{"formula": "clean NiSi(010) (Pnma setting, b the shortest axis)", "case": "MoOCl4 adsorbed, 1.13 nm² cell", "xc": "r²SCAN+rVV10", "remark": "the slab has a lower form", "nearest-neighbor distance from the molecule's O to surface Si [Å]": 1.63, "nearest-neighbor distance from the molecule's Cl to surface Si [Å]": 2.22, "nearest-neighbor distance from the molecule's Cl to surface Ni [Å]": 2.28, "adsorption-induced elongation of the molecule's longest-stretched Mo-O bond [%]": 15, "Bader net charge of the adsorbate [e]": -1.97}
{"formula": "a-Si3N4 with an areal density of 4.3 per nm² for NH2 and 4.3 per nm² for NH", "case": "RuO4 adsorbed on a full inhibitor layer of 2,2,6,6-tetramethyl-3,5-heptanedione (enol) (bound by Hthd + NH2* → C11H19O2* + NH3; 1.7 per nm²), less one molecule per cell,, 1.16 nm² cell", "xc": "r²SCAN+rVV10", "remark": "one patch of a glass that a learned potential made; the reference layer relaxed to a lower form; the slab has a lower form", "nearest-neighbor distance from the molecule's O to surface Si [Å]": 3.13, "vertical position of the precursor's Ru atom relative to the topmost non-hydrogen atom of the unperturbed layer, positive above [Å]": -2.9, "Bader net charge of the adsorbate [e]": -0.28}